The band of the torsion of CH3 bonded to N (mixed with the skeletal bend at Ti bonded to three Ir and three N; 5 modes per cell) at the reacting site after the step Ti(NMe2)4 → Ti(NMe2)3* + NMe2* on bare Ir(111) (1.0 nm² cell) was studied in PBEsol (remark: not checked against measurements; the product may have lower forms), where its IR band intensity per simulation cell (electric field along the surface normal) equals 7.3 km/mol.
The band of the Si-O stretch of OH bonded to Si (the lower in wavenumber of 2 such; one mode per cell) at the reacting site after the step O-SiMe3* + ZnEt2 → O-ZnEt* + SiMe3Et (earlier: SiMe3(NMe2) binds at O-H and loses NMe2 as HNMe2) on α-cristobalite SiO2(101) with 4.9 single silanols per nm² (1.6 nm² cell) was studied in PBEsol (remark: not checked against measurements; the product may have lower forms), where its IR band intensity per simulation cell (electric field along the surface normal) equals 83 km/mol.
The band of the rock of NH2 bonded to Si (5 modes per cell) at the reacting site before the step N-H* + Hf(NMe2)4 → N-Hf(NMe2)3* + HNMe2 on β-Si3N4(0001) with surface densities of 6.0 nm⁻² for NH2 and 6.0 nm⁻² for NH (1.5 nm² surface cell) was studied in r2SCAN+rVV10 (remark: not checked against measurements), where its IR band intensity per simulation cell (electric field along the surface normal) equals 8.3 km/mol.
The band of the symmetric Mo-F stretch of F bonded to Mo (one mode per cell) at the reacting site before the step O-MoF5* + H2O → O-MoF4(OH)* + HF (earlier: MoF6 binds at O-H and loses F as HF) on hydroxylated monoclinic HfO2(-111), with 2.3 terminal OH and 2.3 bridging OH per nm² (1.3 nm² cell) was studied in PBEsol (remark: not checked against measurements; other bonds also changed, which the equation doesn't show; rough, from few k-points), where its sum of the two in-plane components of the infrared intensity per cell equals 84 km/mol.
The band of the bend of CH bonded to two C (the 5th highest in wavenumber of 9 such; 2 modes per cell) at the reacting site after the step Si-H* + SiPh(OMe)3 → Si-SiPh(OMe)2* + MeOH on H-saturated Si(100)-2×1 (two H per dimer, one on each Si) (1.2 nm² surface cell) was studied in PBEsol (remark: not checked against measurements; the product may have lower forms; rough, from few k-points), where its sum of the two in-plane components of the infrared intensity per cell equals 0.1 km/mol.
Within rev-vdW-DF2, the band of the antisymmetric N-C stretch of CH3 bonded to N (3 modes per cell) at the reacting site after the step S-H* + Hf(NMe2)4 → S-Hf(NMe2)3* + HNMe2 on Ge(100)-(2×1), with one SH and one H on each dimer, and every SH on the same side of the row (1.3 nm² cell) (remark: not checked against measurements; the product may have lower forms) is found to have an IR band intensity per simulation cell (electric field along the surface normal) of 22 km/mol.
Within rev-vdW-DF2, the band of the O-H stretch of hydrogen-bonded OH bonded to Si (7 modes per cell) at the reacting site before the step O-H* + Hf(NMe2)4 → O-Hf(NMe2)3* + HNMe2 on (0001) face of 4H-SiC with each surface silicon capped by a single OH group (1.0 nm² surface cell) (remark: not checked against measurements; an idealized termination) is found to have an IR band intensity per simulation cell (electric field along the surface normal) of 68 km/mol.
The band of the rock of CH3 bonded to C (mixed with the skeletal bend at Al bonded to C and three O; the 4th highest in wavenumber of 4 such; one mode per cell) at the reacting site before the step O-AlMe(OiPr)* + H2O → O-Al(OH)(OiPr)* + CH4 (earlier: AlMe2(OiPr) monomer binds at O-H and loses Me as CH4) on amorphous InGaZnO4 surface carrying 6.9 × 10¹⁴ OH/cm² (1.2 nm² surface cell) was studied in rev-vdW-DF2 (remark: not checked against measurements; one small patch, and a learned potential made the glass), where its IR band intensity per simulation cell (electric field along the surface normal) equals 1.6 km/mol.